Calculated properties

At the transition-state theory on r2SCAN+rVV10 level, the reaction Hf(NEtMe)4 → C12H31HfN4* + H* (by C-H scission; Hf(NEtMe)4 = tetrakis(ethylmethylamido)hafnium) at a full inhibitor layer of acetylacetone (enol) (bound by Hacac → C5H7O2* + ½ H2; 2.5 per nm²), less one molecule per cell, on bare Ru(0001) (1.57 nm² cell, gas at 10 Pa) (remark: not checked against measurements; a product has no bond to the surface, and might desorb; assumes that the H is carried off; with estimated vibrations) shows a log10 of the net rate per site in s⁻¹, ignoring competing reactions (150 °C) of 1.5, a log10 of the net rate per site in s⁻¹, ignoring competing reactions (250 °C) of -0.1 and a log10 of the net rate per site in s⁻¹, ignoring competing reactions (350 °C) of -1.2.